First-principles data

[PET-OMat-S (machine-learned potential)] tungsten arsenide (W₂As₃) [C2/m, no. 12], +1.6% [100] uniaxial strain: strain energy per atom = 1.800 meV per atom, σ (uniaxial, tension positive) = 2.000 GPa
[LDA] scandium gallium nitride (Sc₂GaN₃) [C2/m, no. 12]: computed bandgap energy = 0.91 eV